amorphous HfO2 surface bearing 6.7 OH groups per nm², reaction Hf(NMe2)4 → HfC8H24N4(H)* (in which the surface's O-H bond parts, with what it took from the surface in brackets; Hf(NMe2)4 = tetrakis(dimethylamido)hafnium) at a full inhibitor layer of (3-aminopropyl)triethoxysilane (bound by APTES + H* → SiC7H18NO2* + C2H6O; 1.7 per nm²), surface cell area 1.19 nm²
functional: r2SCAN+rVV10
remark: not checked against measurements; one patch of a glass that a learned potential made
energy change of reaction from isolated reactants to adsorbed products: -0.62 eV